First-principles data

Task: estimate the r2SCAN+rVV10 result for triclinic C8H15FN6O4S (P-1).
Answer: formation energy -0.46 eV per atom

Q: What does r2SCAN meta-GGA give for Lu2FeC4 (Ibam)?
A: The electron occupation of the 5d subshell per lutetium atom is 2.0, the centroid of the occupied Lu 5d PDOS (E_F = 0) is -4.30 eV, the electron occupation of the 4f subshell per lutetium atom is 14, the centroid of the occupied Lu 4f PDOS (E_F = 0) is -4.65 eV, the electron occupation of the 3d subshell per iron atom is 6.8 and the centroid of the occupied Fe 3d PDOS (E_F = 0) is -2.27 eV.

Task: estimate the r2SCAN meta-GGA result for monoclinic calcium diazenide (C2/c).
Answer: stiffness coefficient c11 133 GPa, stiffness coefficient c12 49.4 GPa, stiffness coefficient c13 42.3 GPa, stiffness coefficient c22 126 GPa, stiffness coefficient c23 62.1 GPa and stiffness coefficient c33 126 GPa

Task: estimate the r2SCAN meta-GGA result for hexagonal Mg2SnN (P6_3/mmc).
Answer: DOS(E_F) 0.24 per eV per atom

Task: estimate the r2SCAN meta-GGA result for tetragonal NbNiSi2 (P4/nmm).
Answer: formation energy -0.59 eV per atom

Q: What does r2SCAN+rVV10 give for In4GeS3 (Pmmn)?
A: The average partial charge on indium by Bader partitioning is 0.91 e, the average partial charge on germanium by Bader partitioning is -0.51 e and the average partial charge on sulfur by Bader partitioning is -1.04 e.

Q: What does r2SCAN+rVV10 give for orthorhombic KLaMgS3 (Pnma)?
A: The nearest-neighbour bond length d(Mg–S) is 2.40 angstrom, the nearest-neighbour bond length d(La–S) is 2.90 angstrom and the nearest-neighbour bond length d(K–S) is 3.19 angstrom.

Q: What does r2SCAN+rVV10 give for monoclinic BaSb2As (C2/m)?
A: The reflectivity at 450 nm is 45 %, the reflectivity at 550 nm is 43 %, the reflectivity at 633 nm is 42 % and the reflectivity at 650 nm is 42 %.

Task: estimate the r2SCAN meta-GGA result for orthorhombic LaAc2CuS5 (Cmc2_1).
Answer: electron occupation of the 5f subshell per actinium atom 0.4, occupied Ac 5f band center relative to the valence band maximum -2.78 eV, electron occupation of the 3p subshell per sulfur atom 4.7 and occupied S 3p band center relative to the valence band maximum -3.00 eV

Q: What does r2SCAN meta-GGA give for monoclinic Pt6Sn2B (C2/m)?
A: The Pt 5d contribution to N(E_F) in states per eV per Pt atom is 0.23, the Sn 5s contribution to N(E_F) in states per eV per Sn atom is 0.088, the Sn 5p contribution to N(E_F) in states per eV per Sn atom is 0.21 and the B 2p contribution to N(E_F) in states per eV per B atom is 0.14.

Task: estimate the r2SCAN meta-GGA result for Sr2Pd3AgSn4 (P-4m2).
Answer: mean Bader basin volume V_Bader of Sr 19.9 Å³, mean Bader basin volume V_Bader of Pd 24.7 Å³, mean Bader basin volume V_Bader of Ag 22.8 Å³ and mean Bader basin volume V_Bader of Sn 25.1 Å³

Q: What does r2SCAN meta-GGA give for orthorhombic Ta5Zn (Cmmm)?
A: The electric field gradient (EFG) V_zz at zinc nuclei is -0.65 ×10²¹ V/m², the EFG asymmetry (Zn) is 0.79, the modulus of the zinc nuclear quadrupole coupling e²Qq/h is 1.91 MHz and the highest-frequency Zn NQR line is 0.524 MHz.